PBEsol ΔSCF on r2SCAN+rVV10 geometries gives an O atom (in C3H9O4Si; bonded to C and Si; accepting an H bond from O) of the adsorbed product of the step O-SiMe2(OMe)* + O3 → O-SiMe(OMe)(OOOMe)* (earlier: SiMe2(OMe)2 binds at O-H and loses OMe as MeOH) on α-cristobalite SiO2(101) with 4.9 single silanols per nm² (coverage 0.61 per nm²) (remark: its lab check passed, but had no case like this; the product may have lower forms) an E_B(O 1s) (adsorbate-free surface E_vac = 0, calibrated to one experimental line) of 538.61 eV and a ΔBE(O 1s) vs. the substrate peak of 0.66 eV.

r2SCAN ΔSCF on r2SCAN+rVV10 geometries predicts that an O atom (bonded to Ru, and to Hf of the surface) of intact adsorbed RuO4 on hydroxylated monoclinic HfO2(-111), with 2.3 terminal OH, 2.3 bridging OH and 2.3 H2O per nm² (coverage 0.76 per nm²) (remark: its lab check passed, but had no case like this; a bond of the surface opens; less sure, as electrons probably drifted into a level that the hole pulls down) has an E_B(O 1s) (adsorbate-free surface E_vac = 0, calibrated to one experimental line) of 535.20 eV, a ΔBE(O 1s) vs. the substrate peak of 0.46 eV and a ΔBE_final(O 1s) vs. substrate peak of -0.96 eV.